With DFT (r2SCAN), we obtain for Ba2InO4 [I4/mmm, #139] a ΔEf of -2.28 eV/atom.
Calculations on ZrMoC2 [P63/mmc] with DFT (r2SCAN) yield a ΔEf of -0.59 eV/atom.
Calculations on Ba3LaS4 [P2/c] with r2SCAN+rVV10 yield a ΔEf of -2.42 eV/atom.
With DFT (PBEsol), we obtain for Sc4HfN5 [Immm] a ΔEf of -2.10 eV/atom.
Calculations on Ni7Ge4 [Cmcm] with DFT (r2SCAN) yield a ΔEf of -0.25 eV/atom.
Calculations on BaAg6Ga2 [P4/mmm, #123] with DFT (r2SCAN) yield a ΔEf of -0.16 eV/atom.
With DFT (r2SCAN), we obtain for HfRh2Au [P4/mmm, #123] a ΔEf of -0.76 eV/atom.
With hybrid DFT (HSE06), we obtain for Al2(SeO4)3 [R-3] a ΔEf of -1.33 eV/atom. In experiments on Al2(SeO4)3 (phase not stated), the formation enthalpy is -2561.7 kJ/mol (single crystal, 298.15 K, solution calorimetry).
Calculations on Be2TeSe [I-42d] with r2SCAN+rVV10 yield a ΔEf of -0.68 eV/atom.
With r2SCAN+U, we obtain for Zn2V4O9 [C2/c] a ΔEf of -2.27 eV/atom.
Calculations on Co4Ga3Ge [Im-3m] with DFT (r2SCAN) yield a ΔEf of -0.12 eV/atom.
With DFT (r2SCAN), we obtain for LuY2O2Se2Br [I4mm, #107] a ΔEf of -2.89 eV/atom.